Computed values

crystal, case, theory, remark, result
glassy GeSe2, "reaction Ge-Se + H2S → Ge-SH + H-Se of one molecule with one Ge-Se bond, at one 2.39 Å bond picked as typical, with the attacked Ge bonded to 4 Se, and the leaving Se to 1 Se and 1 Ge at an angle of 102° to the bond, with the molecule beside it, before it reacts", r²SCAN+rVV10, a learned potential made the glass, "leaving-group distance d(Ge–Se_lg) at the attacked Ge 2.41 Å; separation between the Ge under attack and the incoming molecule's S 4.01 Å; S–H distance (S from the molecule, H the transferred atom) 1.35 Å; separation between the departing selenium and the hydrogen being transferred 3.02 Å"
amorphous GeSe, "reaction Ge-Se + CH3OH → Ge-OCH3 + H-Se of one molecule with one Ge-Se bond, at one 2.4 Å bond picked as typical, with the attacked Ge bonded to 2 Se and 2 Ge, and the leaving Se to 2 Ge at an angle of 96° to the bond, with the molecule beside it, before it reacts", r²SCAN+rVV10, a learned potential made the glass, "leaving-group distance d(Ge–Se_lg) at the attacked Ge 2.40 Å; separation between the Ge under attack and the incoming molecule's O 5.48 Å; O–H distance (O from the molecule, H the transferred atom) 0.99 Å; separation between the departing selenium and the hydrogen being transferred 7.08 Å"